Calculated properties

La3Mn5O14Zr (P321) by PBE+U -> lattice constant a 8.336 Å, lattice constant c 5.414 Å
CuNi2O3 (Cmmm) by PBE -> lattice constant a 4.167 Å, lattice constant b 13.06 Å, lattice constant c 4.166 Å, density 6.706 g/cm³, mean distance to the nearest neighbour 2.070 Å
S4WZr (I-4) by PBE -> lattice constant a 5.569 Å, lattice constant c 10.44 Å, density 4.136 g/cm³, mean distance to the nearest neighbour 2.294 Å
InN6Sc5 (C2/m) by r2SCAN -> lattice constant a 14.00 Å, lattice constant b 3.212 Å, lattice constant c 6.399 Å, density 5.021 g/cm³, mean distance to the nearest neighbour 2.238 Å, β of the conventional cell 103.2 °
Hg2STe (P3m1), +1% biaxial strain in the (0001) plane by r2SCAN -> lattice constant a 4.473 Å, lattice constant c 14.35 Å, density 7.489 g/cm³, mean distance to the nearest neighbour 2.671 Å, shortest distance from Te to its first shell of neighbours 2.802 Å, longest distance from Te to its first shell of neighbours 2.847 Å
CdC2Se2 (Pc) by PBEsol -> lattice constant a 5.318 Å, lattice constant b 4.625 Å, lattice constant c 7.027 Å, density 5.782 g/cm³, mean distance to the nearest neighbour 1.846 Å, β of the conventional cell 102.0 °
NbO4V (Pmma), non-spin-polarized by PBEsol -> lattice constant a 3.893 Å, lattice constant b 6.212 Å, lattice constant c 8.304 Å, density 3.437 g/cm³, mean distance to the nearest neighbour 1.852 Å
WSeTe (P-6m2), -1.5% biaxial strain in the (0001) plane by PBE+D3(BJ) -> lattice constant a 3.333 Å, lattice constant c 13.37 Å, density 10.08 g/cm³, mean distance to the nearest neighbour 2.623 Å, shortest distance from Se to its first shell of neighbours 2.545 Å, longest distance from Se to its first shell of neighbours 2.545 Å
ordered In0.25Ga0.75N (Cm), biaxially strained by +1.5% in the (100) plane by PBEsol -> lattice constant a 12.03 Å, lattice constant b 3.315 Å, lattice constant c 5.764 Å, density 6.243 g/cm³, mean distance to the nearest neighbour 1.978 Å, shortest distance from Ga to its first shell of neighbours 1.932 Å
Ge2Se3Sn (P-3m1), biaxially strained by +0.5% in the (0001) plane by PBE -> lattice constant a 4.114 Å, lattice constant c 10.02 Å, density 5.662 g/cm³, mean distance to the nearest neighbour 2.882 Å, shortest distance from Sn to its first shell of neighbours 2.999 Å, longest distance from Sn to its first shell of neighbours 2.999 Å
ordered Sn0.5Ge0.5O (P4/nmm), biaxially strained by -0.75% in the (001) plane by rVV10 -> lattice constant a 3.748 Å, lattice constant c 9.484 Å, density 5.567 g/cm³, mean distance to the nearest neighbour 2.180 Å, shortest distance from Sn to its first shell of neighbours 2.233 Å, longest distance from Sn to its first shell of neighbours 2.233 Å
cubic AlF3, biaxially strained by +1.5% in the (111) plane by PBEsol -> lattice constant a 3.628 Å, density 2.923 g/cm³, mean distance to the nearest neighbour 1.814 Å, shortest distance from Al to its first shell of neighbours 1.814 Å, longest distance from Al to its first shell of neighbours 1.814 Å, strain normal to the (111) plane -1.388 %; vs expt.: unstrained AlF3 (trigonal, R-3c): density = 3.1 g/cm³